A surface Ge atom (bonded to 3 Ge, and to S of the adsorbate; 0.6 Å below the adsorbate-free surface's top heavy atom) beside intact adsorbed EtSH on bare Ge(100), with buckled dimers (p(2×2)) (coverage 0.78 per nm²) was studied in r²SCAN on r²SCAN+rVV10 geometries, where its ground-state Bader charge of Ge equals 0.14 e and its QTAIM charge of Ge in the presence of the core hole, including the hole's charge equals -0.08 e.